Relaxed structures from a DFT study of atomic H adsorbed on Mo(321) precovered with 2.4 acac per nm²

They can include metastable forms and reference structures, such as a clean host or a free molecule. Learned potentials proposed many of the starting structures, and made any amorphous part.

A slab (C20H29Mo99O8), relaxed in rev-vdW-DF2 with the first 45 atoms held:
156
Lattice="13.6343 0 0 -5.9991 12.2436 0 0 0 27.5" pbc="T T F"
Mo 0 0 6
Mo 2.363 1.36 6
Mo 4.727 2.721 6
Mo 7.09 4.081 6
Mo 9.453 5.442 6
Mo -1.818 6.802 6
Mo 0.545 8.162 6
Mo 2.909 9.523 6
Mo 5.272 10.883 6
Mo 9.271 0.291 6.841
Mo 11.635 1.652 6.841
Mo 0.364 3.012 6.841
Mo 2.727 4.373 6.841
Mo 5.09 5.733 6.841
Mo 7.453 7.093 6.841
Mo -3.818 8.454 6.841
Mo -1.454 9.814 6.841
Mo 0.909 11.175 6.841
Mo 4.908 0.583 7.683
Mo 7.272 1.943 7.683
Mo 9.635 3.304 7.683
Mo -1.636 4.664 7.683
Mo 0.727 6.025 7.683
Mo 3.09 7.385 7.683
Mo 5.454 8.745 7.683
Mo 7.817 10.106 7.683
Mo -3.454 11.466 7.683
Mo 0.545 0.875 8.525
Mo 2.909 2.235 8.525
Mo 5.272 3.595 8.525
Mo 7.635 4.956 8.525
Mo 9.998 6.316 8.525
Mo -1.272 7.677 8.525
Mo 1.091 9.037 8.525
Mo 3.454 10.397 8.525
Mo 5.817 11.758 8.525
Mo 9.817 1.166 9.366
Mo 12.18 2.526 9.366
Mo 0.909 3.887 9.366
Mo 3.272 5.247 9.366
Mo 5.636 6.608 9.366
Mo 7.999 7.968 9.366
Mo -3.272 9.328 9.366
Mo -0.909 10.689 9.366
Mo 1.454 12.049 9.366
Mo 3.079 0.118 10.212
Mo 5.439 1.482 10.219
Mo 7.816 2.834 10.22
Mo 10.186 4.188 10.219
Mo -1.096 5.545 10.221
Mo 1.265 6.923 10.222
Mo 3.635 8.28 10.227
Mo 5.996 9.645 10.23
Mo -5.273 10.985 10.224
Mo 12.382 0.418 11.041
Mo 1.105 1.753 11.032
Mo -3.056 7.208 11.039
Mo -0.715 8.558 11.026
Mo 3.465 3.143 11.071
Mo 5.834 4.514 11.068
Mo 8.209 5.862 11.065
Mo 1.645 9.948 11.079
Mo 4.018 11.313 11.081
Mo 7.959 0.705 11.864
Mo 10.356 2.048 11.902
Mo -0.903 3.411 11.905
Mo 1.438 4.763 11.881
Mo 3.798 6.141 11.876
Mo 6.169 7.519 11.914
Mo 8.559 8.835 11.85
Mo -2.72 10.205 11.907
Mo -0.384 11.569 11.873
Mo -4.703 11.824 12.74
Mo 3.677 0.986 12.793
Mo 6.031 2.321 12.768
Mo 8.375 3.676 12.752
Mo 10.748 5.057 12.785
Mo -0.499 6.407 12.759
Mo 1.837 7.763 12.784
Mo 4.174 9.121 12.763
Mo 6.583 10.498 12.796
Mo 1.643 2.598 13.527
Mo 4.001 4.021 13.456
Mo 6.309 5.342 13.456
Mo 8.665 6.711 13.454
Mo -0.194 9.413 13.53
Mo 2.158 10.825 13.461
Mo 4.439 12.188 13.469
Mo 12.9 1.341 13.608
Mo -2.557 8.118 13.571
H 6.205 11.827 14.239
Mo -0.407 4.338 14.3
Mo 6.808 8.375 14.269
Mo -4.531 9.648 14.344
Mo -2.237 11.186 14.283
Mo 6.2 0.104 14.352
Mo 8.498 1.576 14.385
Mo 10.891 2.992 14.353
Mo 2.067 5.547 14.354
Mo 4.337 7.007 14.372
C 0.626 1.92 15.635
C -1.271 8.782 15.605
C 1.597 3.021 15.738
C -0.294 9.871 15.75
C -0.839 2.001 15.827
O 1.081 4.337 15.835
C -2.75 8.865 15.816
O 9.448 2.684 15.893
O -1.377 3.315 15.925
H -0.869 7.821 15.947
O 5.501 7.944 15.893
O -3.311 10.179 15.919
O -0.805 11.182 15.855
H 1.046 0.961 15.958
O 7.223 1.117 15.979
O 3.084 6.59 15.983
H 3.213 1.791 16.44
H 1.372 8.668 16.4
H 3.585 3.532 16.453
H 1.662 10.415 16.509
C 2.792 2.787 16.636
C 0.901 9.628 16.646
H 12.666 0.064 16.756
H 11.142 0.979 16.812
H -2.836 6.946 16.781
C 12.236 1.067 16.884
H 9.743 5.083 16.941
C -3.266 7.949 16.907
H 9.272 7.858 16.863
C 9.067 3.095 17.085
C 7.098 1.565 17.21
C 5.253 8.192 17.163
C 3.112 6.889 17.266
H 6.35 10.013 17.281
H 5.02 1.13 17.447
H 1.017 6.595 17.596
C 7.967 2.528 17.729
H 2.491 2.845 17.701
H 10.902 4.006 17.722
C 9.829 4.24 17.65
H 0.595 9.617 17.712
C 4.133 7.671 17.816
H 7.244 8.596 17.841
C 6.248 9.07 17.845
H 12.497 1.435 17.895
H -2.979 8.34 17.902
C 5.961 1.019 18.006
C 1.979 6.367 18.085
H 2.026 5.268 18.154
H 0.087 12.181 18.17
H 9.436 4.546 18.627
H 7.748 2.894 18.732
H 4.039 7.91 18.875
H 5.958 9.291 18.879
H 5.877 1.528 18.974
H 1.988 6.795 19.095
